Calculated properties

Mg substituting for one Si atom at a depth of 4.4 Å in Co/Si-terminated CoSi(100) / rev-vdW-DF2 / height of Mg relative to the top atomic plane of the clean surface: -4.37 angstrom / displacement Δr of Mg from its nominal lattice site: 0.03 angstrom / distance between Mg and the closest Co atom: 2.43 angstrom / distance between Mg and the closest Si atom: 2.70 angstrom / Mg Bader charge: 1.50 e / maximal displacement magnitude among host atoms: 0.15 angstrom
one Mg atom filling a single Pt vacancy 4.0 Å beneath the Si-terminated (011) facet of PtSi, b < a < c setting / rev-vdW-DF2 / height of Mg relative to the top atomic plane of the clean surface: -3.57 angstrom / displacement Δr of Mg from its nominal lattice site: 0.47 angstrom / distance between Mg and the closest Si atom: 2.55 angstrom / distance between Mg and the closest Pt atom: 2.69 angstrom / Mg Bader charge: 1.54 e / maximal displacement magnitude among host atoms: 0.27 angstrom
Ir(100) with one Ir atom 3.8 Å below the surface replaced by Mg / rev-vdW-DF2 (remark: the real surface reconstructs, unlike this one) / height of Mg relative to the top atomic plane of the clean surface: -3.77 angstrom / displacement Δr of Mg from its nominal lattice site: 0.01 angstrom / distance between Mg and the closest Ir atom: 2.74 angstrom / Mg Bader charge: 1.55 e / maximal displacement magnitude among host atoms: 0.03 angstrom
Mg in place of one Mo atom 5.0 Å below the Si-terminated tetragonal MoSi2(112) surface / rev-vdW-DF2 / height of Mg relative to the top atomic plane of the clean surface: -5.00 angstrom / displacement Δr of Mg from its nominal lattice site: 0.04 angstrom / distance between Mg and the closest Si atom: 2.65 angstrom / distance between Mg and the closest Mo atom: 3.17 angstrom / Mg Bader charge: 1.53 e / maximal displacement magnitude among host atoms: 0.19 angstrom
Mg substituting for one Si atom at a depth of 4.2 Å in Si-terminated RhSi(011) (MnP structure), b < a < c setting / rev-vdW-DF2 / height of Mg relative to the top atomic plane of the clean surface: -4.24 angstrom / displacement Δr of Mg from its nominal lattice site: 0.09 angstrom / distance between Mg and the closest Rh atom: 2.51 angstrom / distance between Mg and the closest Si atom: 2.71 angstrom / Mg Bader charge: 1.47 e / maximal displacement magnitude among host atoms: 0.18 angstrom
one Mg dopant at a first-layer W lattice site of the W(110) slab / rev-vdW-DF2 / height of Mg relative to the top atomic plane of the clean surface: 0.61 angstrom / displacement Δr of Mg from its nominal lattice site: 0.61 angstrom / distance between Mg and the closest W atom: 2.90 angstrom / Mg Bader charge: 1.34 e / maximal displacement magnitude among host atoms: 0.09 angstrom
Mg substituting for one Ni atom at a depth of 4.2 Å in Al/Ni-terminated NiAl(110) / rev-vdW-DF2 / height of Mg relative to the top atomic plane of the clean surface: -4.09 angstrom / displacement Δr of Mg from its nominal lattice site: 0.07 angstrom / distance between Mg and the closest Al atom: 2.60 angstrom / distance between Mg and the closest Ni atom: 2.78 angstrom / Mg Bader charge: 1.46 e / maximal displacement magnitude among host atoms: 0.21 angstrom
Mg in place of one Ti atom in the top plane of the Ti(0001) surface / rev-vdW-DF2 (remark: magnetic, but relaxed without spin; run without spin, though it may be magnetic) / height of Mg relative to the top atomic plane of the clean surface: 0.53 angstrom / displacement Δr of Mg from its nominal lattice site: 0.53 angstrom / distance between Mg and the closest Ti atom: 3.03 angstrom / Mg Bader charge: 0.87 e / maximal displacement magnitude among host atoms: 0.15 angstrom
Mg substituting for one Co atom at a depth of 0.2 Å in Al/Co-terminated CoAl(110), off-site relaxation of Mg / rev-vdW-DF2 / height of Mg relative to the top atomic plane of the clean surface: 1.04 angstrom / displacement Δr of Mg from its nominal lattice site: 1.24 angstrom / distance between Mg and the closest Al atom: 2.77 angstrom / distance between Mg and the closest Co atom: 3.02 angstrom / Mg Bader charge: 1.21 e / maximal displacement magnitude among host atoms: 0.14 angstrom
Mg substituting for one Sc atom at a depth of 4.9 Å in Al/Sc-terminated Al₃Sc(111) / rev-vdW-DF2 / height of Mg relative to the top atomic plane of the clean surface: -4.88 angstrom / displacement Δr of Mg from its nominal lattice site: 0.04 angstrom / distance between Mg and the closest Al atom: 2.89 angstrom / Mg Bader charge: 1.49 e / maximal displacement magnitude among host atoms: 0.03 angstrom
Rh(111) with one Rh atom 2.2 Å below the surface replaced by Mg / rev-vdW-DF2 / height of Mg relative to the top atomic plane of the clean surface: -2.14 angstrom / displacement Δr of Mg from its nominal lattice site: 0.01 angstrom / distance between Mg and the closest Rh atom: 2.66 angstrom / Mg Bader charge: 1.53 e / maximal displacement magnitude among host atoms: 0.02 angstrom
Mg in place of one Al atom in the top plane of the Al-terminated γ-TiAl(110) surface, indices of the four-atom cell / rev-vdW-DF2 / height of Mg relative to the top atomic plane of the clean surface: 0.41 angstrom / displacement Δr of Mg from its nominal lattice site: 0.41 angstrom / distance between Mg and the closest Al atom: 2.90 angstrom / distance between Mg and the closest Ti atom: 3.03 angstrom / Mg Bader charge: 1.11 e / maximal displacement magnitude among host atoms: 0.07 angstrom
Pt(111) with one Pt atom 4.6 Å below the surface replaced by Mg / rev-vdW-DF2 / height of Mg relative to the top atomic plane of the clean surface: -4.57 angstrom / displacement Δr of Mg from its nominal lattice site: 0.01 angstrom / distance between Mg and the closest Pt atom: 2.75 angstrom / Mg Bader charge: 1.57 e / maximal displacement magnitude among host atoms: 0.04 angstrom
Mg in place of one Cu atom 2.1 Å below the Cu(111) surface / rev-vdW-DF2 / height of Mg relative to the top atomic plane of the clean surface: -1.98 angstrom / displacement Δr of Mg from its nominal lattice site: 0.07 angstrom / distance between Mg and the closest Cu atom: 2.58 angstrom / Mg Bader charge: 1.50 e / maximal displacement magnitude among host atoms: 0.13 angstrom